Q: What does M06 give for NaPN2 (I-42d) (lattice parameters set to CuPN2 values)?
A: The calculated E_g (direct) is 7.153 eV.

Task: estimate the DFT-HSE06 result for Ba3NF3 (Pm-3m).
Answer: calculated E_g (direct) 1.552 eV